Computed values

SevenNet-l3i5 (machine-learned potential) run on PAuF₆ in Fm3̄m finished: elastic modulus C11 = 25.79 GPa, elastic modulus C12 = 32.48 GPa, elastic modulus C44 = 0.66 GPa
MACE-MPA-0 (machine-learned potential) run on NbWMn₂ in Fm3̄m finished: isotropic shear modulus μ (Hill approximation) = 86.74 GPa, Young's modulus (Voigt–Reuss–Hill average) = 234.5 GPa, elastic modulus C11 = 404.1 GPa, elastic modulus C12 = 192.9 GPa, elastic modulus C44 = 76.03 GPa, Poisson's ratio (Voigt–Reuss–Hill average) = 0.352
vdW-DF-cx run on MgTi2C in R-3m, +1.8% shear strain between [11-20] and [0001] finished: calculated band-gap energy = 0.00 eV
TASK run on Sn₄S₂SeTe in R3m finished: calculated band-gap energy = 0.53 eV
MACE-MPA-0 (machine-learned potential) run on Fe3CoPt2Ni2 in Pmmm finished: isotropic shear modulus μ (Hill approximation) = 96.17 GPa, Young's modulus (Voigt–Reuss–Hill average) = 249.9 GPa, Poisson's ratio (Voigt–Reuss–Hill average) = 0.299, longitudinal wave speed cL in a polycrystal = 5.301 km s⁻¹, polycrystalline shear wave velocity = 2.836 km s⁻¹, Debye temperature from elastic wave velocities = 403.8 K
DFT (PBEsol) run on FeCu3 in Cmcm finished: density of states N(E) averaged over approximately EF ± 0.4 eV = 0.891 states/eV per atom, largest local spin magnetic moment μ_spin = 2.710 Bohr magnetons
hybrid DFT (HSE06) run on elpasolite Cs₂AgBiCl₆, -0.75% biaxial strain in the (001) plane finished: volumetric mass density = 4.119 g/cm^3, average distance from each atom to its closest neighbor = 2.925 Å, minimum first-shell coordination distance d_min of Ag = 2.708 Å, longest Ag–X distance (X = first-shell neighbor) = 2.782 Å, perpendicular strain ε⊥ along the (001) normal = 0.765 %
DFT (PBEsol) run on SrPt₂P₂ in I4/mmm finished: V/N = 17.5 Å^3/atom
rev-vdW-DF2 run on SrIn₂O₄ in R3̄m, on the lattice of SrBi2O4 (remark: doubtful: a control may not isolate what it is meant to, or may not be quite as described) finished: isotropic shear modulus μ (Hill approximation) = 27.03 GPa, Young's modulus (Voigt–Reuss–Hill average) = 63.05 GPa, elastic modulus C11 = 52.11 GPa, elastic modulus C12 = 5.44 GPa, elastic modulus C13 = 19.88 GPa, elastic modulus C33 = 119.4 GPa
MS1 run on Zn₂Ga₂N₂SO in Pm finished: CBM effective mass = 0.14 m₀
GAM run on Na2AgCl in Cmcm finished: V/N = 26.6 Å^3/atom
rVV10 run on C₄H₆N₄O₃Se₂ in P1̄, at 1 GPa finished: V/N = 10.7 Å^3/atom